Simulation summary

C (space group Fd-3m), Ge on C's site next to O on C's site, charge +2 by r2SCAN meta-GGA (remark: such values missed their lab check; one k-point can split like atoms by about 0.3 eV) → initial-state chemical shift of the C 1s binding energy with respect to the defect-free host, averaged over 3 atoms located 2.0 Å from the center of the defect 3.87 eV, initial-state chemical shift of the C 1s binding energy with respect to the defect-free host, averaged over 3 atoms located 2.2 Å from the center of the defect 0.77 eV, initial-state chemical shift of the C 1s binding energy with respect to the defect-free host, averaged over 6 atoms located 2.6 Å from the center of the defect 1.94 eV, initial-state chemical shift of the C 1s binding energy with respect to the defect-free host, averaged over 3 atoms located 3.1 Å from the center of the defect 1.78 eV, initial-state chemical shift of the C 1s binding energy with respect to the defect-free host, averaged over 3 atoms located 3.3 Å from the center of the defect 1.42 eV